Q: What does PBEsol give for CaLaRuCu [Amm2]?
A: The lowest q = 0 optical phonon frequency ν_opt (minus sign if imaginary) is 73.14 cm^-1.